Crystal & Space group & Theory & Nearest neighbours (La–La) [Å] & Nearest neighbours (Sr–La) [Å] \\
\hline
SrLa₈ & I4/mmm, #139 & DFT-r2SCAN & 3.40 & 3.88 \\